First-principles data

We ran r2SCAN on InRh₂Sr₂Zn [Ibam, orthorhombic] and found that its Rh–Zn nearest-neighbor distance is 2.57 Å, its Rh–In nearest-neighbor distance is 2.70 Å and its Sr–Rh nearest-neighbor distance is 3.17 Å.
When NaCmSe₂ [R3̄m, rhombohedral] is calculated with r2SCAN+rVV10, the shortest Cm–Se bond length is 2.92 Å and the Na–Se nearest-neighbor distance is 3.02 Å.
When C₉H₁₀N₄O [P1̄, triclinic] is calculated with r2SCAN+rVV10, the H–N nearest-neighbor distance is 1.01 Å, the C–H nearest-neighbor distance is 1.08 Å, the C–N nearest-neighbor distance is 1.17 Å, the C–O nearest-neighbor distance is 1.36 Å and the nearest-neighbour C–C distance is 1.38 Å.
When GeLaNi₂ [R3̄m, rhombohedral] is calculated with r2SCAN, the Ni–Ge nearest-neighbor distance is 2.40 Å and the La–Ni nearest-neighbor distance is 2.96 Å.